Simulation summary

Experiment gives Al0.5In0.5N (alloy, wurtzite, P63mc) an optical gap of 2.56 eV (film, sputtered on sapphire, degenerate n-type 10^20-10^21 cm-3, Burstein-Moss shifted). DFT (r2SCAN) predicts that AlInN2 [Pmn2_1] (+0.8% uniaxial strain along [010]) has a theoretical bandgap of 1.45 eV. DFT (r2SCAN) gives Sn3AgCa [I4mm] an E_form of -0.20 eV atom⁻¹.